First-principles data

Calculations on the reaction SiH2Cl* → SiH2* + Cl* (decomposition of an adsorbed fragment; the group's Cl moves to a surface Si atom that is three or more bonds from its site, and its Si atom bonds to a surface Ge atom that is two bonds from its site) at the two atoms of one dimer (Si-SiH2Cl and Si-Cl) on otherwise clean Si₀.₅Ge₀.₅(001)-(2×1) strained to the Si lattice constant (−2.0%) (2.36 nm² cell) with transition-state theory on r²SCAN+rVV10 (remark: this method missed its lab check on barriers; a state with two lone dangling bonds may have a lower, spin-polarized form; one random arrangement of the alloy; the reference surface relaxed to a lower form) yield a log10 of k in 1/s for the activated step at a temperature of 400 °C of 5.6, a log10 of k in 1/s for the activated step at a temperature of 600 °C of 7.1, a log10 of k in 1/s for the activated step at a temperature of 800 °C of 8.0 and a log10 of k in 1/s for the activated step at a temperature of 1000 °C of 8.6. With r²SCAN+rVV10, we obtain for the reaction [C2H5S]* + HfCl4 → Cl* + [C2H5S]HfCl3* at a full inhibitor layer of ethanethiol (bound by EtSH → C2H5S* + ½ H2; 6.1 per nm²), less one molecule per cell, on bare tungsten(110) (1.48 nm² cell) (remark: not checked against measurements; the top may be a constrained point on the way into the layer) a ΔE‡ relative to the separated reactants of -0.14 eV. With CCSD(T)//PBE0-D3(BJ), we obtain for the gas-phase reaction Sn(NH2)4 → Sn(NH2)3 + NH2 (remark: not checked against measurements) a bond strength as the dissociation enthalpy at T = 298 K of 310.2 kJ mol⁻¹. Calculations on the reaction MoO2Cl2 → MoO2Cl* + Cl* at a full inhibitor layer of bis(dimethylamino)dimethylsilane (bound by SiMe2(NMe2)2 → SiC6H17N2* + ½ H2; 1.2 per nm²) on bare platinum(111) (1.67 nm² cell, gas at 10 Pa) with transition-state theory on rev-vdW-DF2//r²SCAN+rVV10 (remark: not checked against measurements; from a constrained structure, not a true saddle; with estimated vibrations) yield a log10(k_rev/s⁻¹) at 400 °C of 11.6 and a log10(r_fwd / s⁻¹) per site at 400 °C, reverse reaction neglected of 4.2. With PBE0-D3(BJ)/SMD//B3LYP-D4 with no outer waters, we obtain for the aqueous conversion of [ScF(H2O)5]²⁺ (octahedral, singlet) to [ScF(H2O)7]²⁺ (dodecahedral, singlet) (balanced by liquid water) (remark: not checked against measurements) a ΔG°(25 °C) of 39.7 kJ mol⁻¹. Calculations on Al at the Σ9 (221)[1-10] symmetric tilt grain boundary in fcc Rh (substituting for Rh, 2.31 solute atoms per nm²) with PBEsol + Landauer transport (remark: the same calculation in r2SCAN missed its lab check on pure metals' clean boundaries; may not be converged) yield a RA_doped − RA_clean of 0.124 fΩ m², an ASR (area-specific resistance) of 0.531 fΩ m², an average electron reflection coefficient of 54.4 % and a G/A (Landauer) of 1.024 ×10¹⁵ S/m². With LDA on PBEsol geometries, we obtain for randomly placed Al atoms on Ta sites in TaN [P-6m2] (5.9 per 100 lattice sites, or 12% of the Ta sites) a DOS at EF of 0.27 states/(eV atom). With RPBE, we obtain for the coincidence interface of Ir(111) with N-terminated WC-type TaN(0001) (matched at 16:13 surface cells, rotated by 13.9°, TaN strained by 2.7% and 2.7%) (remark: the same calculation in r2SCAN missed its lab check; an idealized interface; the parted face is only metastable) a work of adhesion per unit area of 1.47 J m⁻² and a W_sep for adhesive failure, both faces keeping their interfacial atoms of 2.06 J m⁻². Calculations on dicarbonyl(methylcyclopentadienyl)(nitrosyl)molybdenum adsorbed on a full inhibitor layer of bis(dimethylamino)dimethylsilane (bound by SiMe2(NMe2)2 → SiC6H17N2* + ½ H2; 2.0 per nm²) on bare Mo(110) (1.54 nm² cell) with rev-vdW-DF2//r²SCAN+rVV10 (remark: not checked against measurements) yield an adsorption energy for molecular (undissociated) adsorption, negative if favorable of -0.60 eV. Calculations on one additional F atom incorporated in an amorphous Ta₂N matrix (in one cell, at the highest saddle of the easiest endless path, with nearby atoms Ta 2.08, Ta 2.10, Ta 2.12, N 2.38, Ta 2.54 Å away) with r²SCAN (remark: a learned potential made the glass; no mode is imaginary here, as the unstable one also moves the host) yield a lowest of the three F vibrational frequencies with host atoms fixed of 85 cm^-1, a middle of the three F normal-mode frequencies in a rigid host of 475 cm^-1 and a ν_max of the three F modes (host fixed) of 555 cm^-1. Calculations on the gas-phase reaction between CoCl₂ and SiH₃ yielding CoCl and SiH₃Cl by abstraction with ωB97M-V//ωB97X-D3(BJ) yield an Eckart tunneling correction factor for the highest transition state at 100 °C of 1, an Eckart tunneling correction factor for the highest transition state at 200 °C of 1, an Eckart tunneling correction factor for the highest transition state at 300 °C of 1 and an Eckart tunneling correction factor for the highest transition state at 400 °C of 1. With transition-state theory on rev-vdW-DF2//r²SCAN+rVV10, we obtain for RuO4 adsorbed on a full inhibitor layer of 3-hexyne (bound by hexyne → C6H9* + ½ H2; 2.7 per nm²) on bare Cu(111) (1.48 nm² cell) (remark: not checked against measurements; the inhibitors move aside, over an unknown barrier; with estimated vibrations) an Arrhenius activation energy Ea,des for desorption of the intact molecule, T = 250 °C of 2.52 eV, a log10 of the rate constant for non-dissociative desorption in s⁻¹ at 150 °C of -13.0, a log10 of the rate constant for non-dissociative desorption in s⁻¹ at 250 °C of -7.3 and a log10 of the rate constant for non-dissociative desorption in s⁻¹ at 350 °C of -3.4. Calculations on gaseous HCl (10 Pa in 100 Pa of N2) with unimolecular rate theory on ωB97M(2)//PBE0-D3(BJ) (remark: the same calculation in ωB97M-V missed its lab check on main-group rates) yield a log10 of the upper-bound overall first-order rate of one-step unimolecular decomposition in s⁻¹ at 100 °C of -52.5, a log10 of the upper-bound overall first-order rate of one-step unimolecular decomposition in s⁻¹ at 200 °C of -40.0, a log10 of the upper-bound overall first-order rate of one-step unimolecular decomposition in s⁻¹ at 300 °C of -31.8 and a log10 of the upper-bound overall first-order rate of one-step unimolecular decomposition in s⁻¹ at 400 °C of -26.1. With HSE06, we obtain for Nb on Mo's site beside N on S's site in free-standing monolayer 2H-MoS2 (remark: such sites, shapes and spins missed their lab check) a minimum N–Mo distance for defect charge -2 of 1.99 angstrom and a Bader charge of the N atom in charge state -2 of -1.24 e. With RPBE on r²SCAN geometries, we obtain for migration of the Cu interstitial in Ta₂C [P-3m1] (remark: not checked against measurements) a migration barrier within the (001) plane of 3.15 eV, an Em (3D), upper bound of 4.24 eV and a formation energy of the highest transition state for Cu migration, referenced to bulk Cu of 7.34 eV. With r²SCAN+rVV10, we obtain for a vacuum-separated ZrO₂ (-101) slab containing 8 cation layers and constructed from the monoclinic structure (space group P21/c) (at +3% biaxial strain, bare) (remark: not checked against measurements) an effective coordination number (ECoN) of cation layer 1, counted from the surface (average of the two surfaces) of 4.8, an effective coordination number (ECoN) of cation layer 2, counted from the surface (average of the two surfaces) of 6.5, an effective coordination number (ECoN) of cation layer 3, counted from the surface (average of the two surfaces) of 6.9 and an effective coordination number (ECoN) of cation layer 4, counted from the surface (average of the two surfaces) of 6.6. Calculations on Mg on Hf's site next to interstitial H in monoclinic HfO2 [P21/c] (charge 0, spin 1/2, about C1 symmetry, nucleus: Hf with 7 O at 2.06 to 2.17 Å, 2.06 Å from the atom with the most spin) with DD-PBE0 on HSE06 geometries (remark: this charge is never the stable one; the isotropic part lacks core polarization) yield an isotropic hyperfine coupling constant of ¹⁷⁷Hf of -22.7 MHz and a dipolar ¹⁷⁷Hf hyperfine coupling constant T (A∥ = a_iso + 2T) of 0.71 MHz. With r²SCAN (VASP), we obtain for zinc replacing gold at the intrinsic stacking fault on the (111) plane in Au [Fm-3m] a zinc Bader net charge at the nearest site to the fault plane of 0.7 e, a closest zinc–gold contact at the position nearest the plane of the fault of 2.876 angstrom, a distance of the Zn atom from its nominal position when occupying the site nearest the fault plane of 0.01 angstrom, a zinc Bader net charge away from the fault (bulk-like site) of 0.7 e, a distance from Zn to its nearest Au neighbor in the bulk-like region far from the fault of 2.876 angstrom and an off-center displacement of Zn far from the fault of 0.00 angstrom. With RPBE + transition-state theory with r²SCAN vibrations, we obtain for Zr–Al vacancy pair in ZrAl [Cmcm] (remark: the same calculation in r2SCAN missed its lab check on diffusion in compounds; a lower path may exist) a log10(D_defect,c / cm² s⁻¹) at 300 °C of -9.9. With RPBE//r²SCAN+rVV10, we obtain for the etch step (*N)2ZrF2 + HCl(g) → (*N)ZrClF2 + *NH (HCl breaking the Zr-N back bond; once the site has reacted with 1 HF; Zr in place of the reacting Si atom; the site also has a dative bond to *NH; the site also has a dative bond to *NH2) on β-Si3N4(0001) with 6.0 NH2 and 6.0 NH per nm² (1.50 nm² cell) (remark: not checked against measurements; other bonds change too) a ΔEr for the best of the sites examined (separated reactants to product) of -0.98 eV. With scalar-relativistic r²SCAN, we obtain for an isolated neutral Ga–Kr atom pair (lowest electronic state found, relative to the separate atoms) (remark: not checked against measurements) an interaction potential at an internuclear distance of 1.2 Å of 57.78 eV, an interaction potential at an internuclear distance of 1.3 Å of 39.38 eV, an interaction potential at an internuclear distance of 1.4 Å of 26.99 eV, an interaction potential at an internuclear distance of 1.5 Å of 18.60 eV, an interaction potential at an internuclear distance of 1.6 Å of 12.90 eV and an interaction potential at an internuclear distance of 1.8 Å of 6.335 eV. With detailed balance with unit sticking on optB88-vdW//rev-vdW-DF2, we obtain for AlBr₂I adsorbed on the Al-terminated Al₃Ta(110) surface (remark: the same calculation in rev-vdW-DF2 missed its lab check on binding energies) a common logarithm of the desorption rate coefficient k_des in s⁻¹ at 200 °C of -8.2, a common logarithm of the desorption rate coefficient k_des in s⁻¹ at 300 °C of -3.8 and a common logarithm of the desorption rate coefficient k_des in s⁻¹ at 400 °C of -0.7. Calculations on an isolated neutral V–As atom pair (lowest electronic state found, classical scattering by the repulsive part of the potential, by centre-of-mass energy) with scalar-relativistic MP2 (remark: not checked against measurements) yield a transport cross section at 100 eV of 3.75 Å², a transport cross section at 300 eV of 2.29 Å², a transport cross section at 1000 eV of 1.15 Å² and a transport cross section at 3000 eV of 0.583 Å². Calculations on a substitutional W impurity at the Ga site (W_Ga) in monoclinic Ga₂O₃ (charge +2, spin 1/2, on the Ga site with 6 O at a mean 2.00 Å, about Cs symmetry, nucleus: O with 1 W at 1.91 Å and 2 Ga at 1.93 Å, 1.91 Å from the atom with the most spin) with HSE06 yield an atomic p spin population ρp (PAW sphere) of -0.014 electrons. Calculations on ZrO₂ in the monoclinic P21/c phase, Sc substituting on 12.5% of cation sites and F on 6.25% of anion sites (stress-free, one quasi-random Zr28Sc4O60F4 cell) with PBEsol (remark: not checked against measurements) yield an energy relative to the polar orthorhombic Pca2_1 phase of -49.9 meV per formula unit. With rev-vdW-DF2//r²SCAN+rVV10, we obtain for the etch step (*Si)SiF3 + HF(g) + NH3(g) → *SiH + NH3(g) + SiF4(g) (HF breaking the last Si-Si back bond, with NH3 as the proton's relay; once the site has reacted with 2 HF) on Si(110), with one H on each top Si atom (1.25 nm² cell) (remark: r2SCAN+rVV10 missed its lab check on barriers; may include the relief of strain in an etched pit) an Ea,rev (from adsorbed products) of 2.40 eV. With LAK on r²SCAN geometries, we obtain for an O atom (of a hydroxyl; neighbours In at 2.24 Å (which has 6 O), In at 2.26 Å (6 O), In at 2.28 Å (3 O); H at 1.005 Å; 1.0 Å from the defect) at interstitial H (charge -1; as a hydroxyl; nearest metals In at 2.6 Å, Zn at 2.7 Å, In at 2.8 Å, Zn at 2.8 Å and Zn at 2.9 Å) in amorphous indium-zinc oxide (1:2 In:Zn) (remark: such values missed their lab check; a learned potential made the glass; metals trap two of the electrons, and in HSE06 such forms are almost never as stable as charge +1; includes a lasting rearrangement of the glass) a ¹⁷O QCC (C_Q) of -4.35 MHz and an electric-field-gradient (EFG) asymmetry η of 0.26. With r²SCAN-D4/SMD//B3LYP-D4 with 12 explicit outer waters, we obtain for the deprotonation of [Cu(C₂H₄NO₂)(H₂O)] to [Cu(C₂H₄NO₂)(OH)]⁻ and H⁺ in aqueous solution (ligand, in any protonation state: glycinate) (remark: the same calculation in ωB97M-V/SMD missed its lab check; the method's mean absolute error on like measurements is 2.6 log units) an ionisation constant pKa at 25 °C of 6.5. Calculations on an H atom (of a hydroxyl; nearest O at 0.967 and 2.35 Å; its O has Zn at 2.08 Å (which has 5 O), In at 2.29 Å (4 O)) at interstitial H (charge -1; as a hydroxyl; nearest metals Zn at 2.5 Å, In at 2.7 Å, Ga at 2.7 Å, Ga at 2.9 Å and Ga at 3.0 Å) in non-crystalline In–Ga–Zn oxide with [In]:[Ga]:[Zn] = 2:1:2 with r²SCAN (remark: such values missed their lab check, which had only other elements; a learned potential made the glass; it may ionize in a larger cell; metals trap two of the electrons, and in HSE06 such forms are almost never as stable as charge +1; includes a lasting rearrangement of the glass) yield an electric quadrupole coupling constant C_Q of the ²H nucleus of 0.302 MHz and an electric-field-gradient (EFG) asymmetry η of 0.02. With r²SCAN, we obtain for an O atom (of a hydroxyl; neighbours Ga at 1.95 Å (which has 4 O), In at 2.29 Å (6 O); H at 0.974 Å; 0.97 Å from the defect) at interstitial H (charge -1; as a hydroxyl; nearest metals Ga at 2.4 Å, In at 2.5 Å, Zn at 2.6 Å, In at 2.7 Å and Zn at 2.7 Å) in non-crystalline InGaZnO₄ formed by cooling at 270 kelvin per picosecond (remark: not checked against measurements; a learned potential made the glass; it may ionize in a larger cell; metals trap two of the electrons, and in HSE06 such forms are almost never as stable as charge +1; includes a lasting rearrangement of the glass; without the cell's charged background, about 0.2 eV higher per unit of positive charge; with the core hole its sign may differ) an initial-state ΔBE(O 1s) vs. the O mean in the defect-free film of 1.11 eV and an initial-state contribution to the O 1s binding energy shift, referenced to the same atom with no defect present of 1.39 eV. With DD-RSH-CAM, we obtain for a substitutional Cl impurity at the O site (Cl_O) in zircon-type HfSiO₄ (remark: this method missed its lab check) a highest stable charge state of 1 e and a lowest charge state that is stable of -1 e. Calculations on the gas-phase dissociation Zr(NH2)2(NMe2)2⁺ → Zr(NH2)2(NMe2)⁺ + NMe2 with ωB97M-V//ωB97X-D3(BJ) (remark: not checked against measurements) yield a dissociation energy at 0 K of 2.26 eV.